First-principles data

We ran HSE06 ΔSCF on r²SCAN+rVV10 geometries on a surface Hf atom (bonded to 5 O and F; 3.2 Å below the surface's top heavy atom; one of 2 alike) of amorphous HfO2 with 6.7 F per nm² (remark: its lab check passed, but had no case like this; one small patch, and a learned potential made the glass; the surface is metastable, as it has a lower form; its calibration, in a metal, may not carry over; less sure for a transition metal in a compound) and found that its Hf 4f7/2 binding energy (referenced to the vacuum level, calibrated to one measured line) is 22.56 eV.